## HfTiSi₂ (space group Pmn2₁, #31), (1 0 0)-oriented surface, thickness t = 5.5 Å
PBE results
density of states within about 0.2 eV of the Fermi level: 0.518 states/eV per atom

## AgAl₆ (space group R3̄, #148), (112̄0)-oriented surface, thickness t = 7.5 Å
PBE results
density of states within about 0.2 eV of the Fermi level: 0.357 states/eV per atom

## LaMnSi₂ (space group Cmcm, #63), (0 0 1)-oriented surface, thickness t = 6.0 Å
PBE results
density of states within about 0.2 eV of the Fermi level: 0.532 states/eV per atom
spin polarisation near the Fermi level: -30.16 %
largest spin moment on one atom: 2.982 μB

## AgInSn (space group Cm, #8)
PBEsol results
density of states within about 0.2 eV of the Fermi level: 0.420 states/eV per atom

## FeNiB (space group Fmmm, #69), (1 1 0)-oriented surface, thickness t = 7.1 Å
PBEsol results
density of states within about 0.2 eV of the Fermi level: 0.798 states/eV per atom
spin polarisation near the Fermi level: -40.12 %

## IrO2 (space group Pa-3), (001) surface, 7.3 Å film
revPBE results
density of states within about 0.2 eV of the Fermi level: 0.717 states/eV per atom

## CuO (space group P4₂/mmc, #131)
AM05 results
density of states within about 0.2 eV of the Fermi level: 0.563 states/eV per atom
mean Fermi velocity: 2.939 10⁵ m/s

## MgCuAs (space group P4/nmm, #129), (0 0 1)-oriented surface, thickness t = 18.7 Å
PBEsol results
density of states within about 0.2 eV of the Fermi level: 0.081 states/eV per atom

## Fe₃Co, film, in (010) orientation,, parent-cubic {110} orientation, thickness of about 8 Å, with replacement of the outermost cobalt by palladium
PBE results
density of states within about 0.2 eV of the Fermi level: 0.934 states/eV per atom
spin polarisation near the Fermi level: -44.91 %
largest spin moment on one atom: 2.763 μB

## RuNi (space group C2/m, #12), (1 0 0)-oriented surface, thickness t = 8.3 Å
PBE results
density of states within about 0.2 eV of the Fermi level: 1.386 states/eV per atom

## TaW (space group Cmmm, #65), (0 1 0)-oriented surface, thickness t = 9.2 Å
PBE results
density of states within about 0.2 eV of the Fermi level: 0.821 states/eV per atom

## TiVS₂, film, in (010) orientation,, film thickness ~12 Å, plane indexed on the ordered lattice
PBEsol results
density of states within about 0.2 eV of the Fermi level: 0.662 states/eV per atom

## Ru2PtNi (space group C2/m)
r2SCAN+rVV10 results
density of states within about 0.2 eV of the Fermi level: 1.421 states/eV per atom
mean Fermi velocity: 3.100 10⁵ m/s

## CsCl-type LaHg (space group Pm-3m), (110) surface, 11.1 Å film
r2SCAN results
density of states within about 0.2 eV of the Fermi level: 1.227 states/eV per atom

## TaNbSi, film, in (112̄0) orientation,, approximately 8 Å thick, with Ge on the outermost Si sites
PBE results
density of states within about 0.2 eV of the Fermi level: 0.820 states/eV per atom

## ZnPt, film, in (001) orientation,, thickness ≈ 7 Å
PBEsol results
remark: doubtful
density of states within about 0.2 eV of the Fermi level: 0.370 states/eV per atom